- nickel at a Σ = 19 (331)[11̄0] symmetrical tilt boundary in an fcc copper bicrystal, one segregated atom for every 1.11 nm² of boundary: r²SCAN (remark: not checked against measurements) segregation energy to the free surface, referenced to a substitutional solute in bulk Cu, most favourable site on either fracture surface (negative favours segregation) 0.04 eV
- Ga at the coincidence-lattice interface between Cu(111) and Si-terminated 3C-SiC(111), area per solute 0.72 nm², supercell with 13:9 surface cells, rotation angle 13.9°, in-plane strains in SiC of -1.4% and -1.4%: r²SCAN (remark: not checked against measurements; an idealized interface, with no sites tried inside the SiC; the conductor would break within itself first; includes a transfer of charge that parted faces wouldn't have) surface segregation energy E_seg^surf relative to substitution in bulk Cu, solute on the SiC fracture surface (negative if bound) -1.04 eV